Calculated properties

BaNiCuSi [P63mc, hexagonal]; r2SCAN meta-GGA; principal component of the electric field gradient at the barium site -22.1 ×10²¹ V/m²; barium electric field gradient (EFG) asymmetry parameter 0.00; size of the Ba NMR quadrupolar coupling CQ 126 MHz; highest zero-field quadrupole resonance frequency of the Ba nuclei 63.1 MHz; principal component of the electric field gradient at the nickel site 4.30 ×10²¹ V/m²; nickel electric field gradient (EFG) asymmetry parameter 0.00